Computed values

At the r2SCAN level, Mn2FeIr2CoAlGa (P-4m2) (2 + 2 superlattice) shows a largest spin moment on one atom of 3.514 μB. At the PBEsol level, WMnP2 (#194) shows a computed band gap of 0.00 eV. According to RPA@r2SCAN, 2H-silver aluminum oxide has a formation energy of -2.22 eV per atom. According to r2SCAN, Sr2MnZnO2SeS (P3m1) (1 + 1 superlattice) has a density of 4.454 g/cm³, a mean distance to the nearest neighbour of 2.185 Å, a lattice constant a of 4.012 Å, a lattice constant c of 11.73 Å, a mean distance from S to its 3 nearest neighbours of 2.475 Å and a mean distance from Se to its 3 nearest neighbours of 2.505 Å. According to WC, MoPt2-type VPt2 (Immm) has a density of states within about 0.4 eV of the Fermi level of 0.725 states/eV per atom. According to PET-MAD-S 1.6 (machine-learned potential), Ag4PtAu (P-3m1) (1 + 1 superlattice) has an elastic constant C44 of 23.08 GPa, a Poisson's ratio (Hill average) of 0.363, a longitudinal speed of sound in a polycrystal of 3.477 km/s, a transverse speed of sound in a polycrystal of 1.611 km/s and an elastic Debye temperature of 210.3 K. According to rev-vdW-DF2, a nanosheet of gallium(II) selenide (GaSe) (2L, parallel orientation, Se eclipsing Se) has an electron affinity of 4.40 eV. According to PBEsol, AlScAg2O4 (#13) (superlattice with 2/2 periodicity) has a static dielectric constant of 12.3.